Compound  Symmetry  System  Functional  Remark  Result
Mo3Si  Pm-3n  S trapped at a vacancy of Mo, S next to 6 Mo and 3 Si  DFT-r2SCAN  -  partial charge on sulfur from Bader analysis -1.06 e; volume of the S atom's Bader basin 15.1 Å3
gaseous Cu(nacnac)(PF3)  -  name: (N,N'-dimethyl-2,4-pentanediiminato)(trifluorophosphine)copper  binary-encounter-Bethe (BEB) theory on Hartree-Fock orbitals with an ωB97M-V threshold  not checked against measurements  total ionization cross section at an incident electron energy of 8 eV 0.345 Å²; total ionization cross section at an incident electron energy of 10 eV 0.957 Å²; total ionization cross section at an incident electron energy of 12 eV 1.74 Å²; total ionization cross section at an incident electron energy of 15 eV 3.37 Å²; total ionization cross section at an incident electron energy of 20 eV 7.88 Å²; total ionization cross section at an incident electron energy of 30 eV 16.1 Å²